DFT results

formula  space group  method  remark  largest site-resolved magnetic moment [Bohr magnetons]  μ_0M_s [T]  E(lowest non-FM order) − E(FM) [meV per magnetic atom]
CmF3  P63/mmc  r2SCAN  the magnetic order is undecided  6.47  1.58  0.0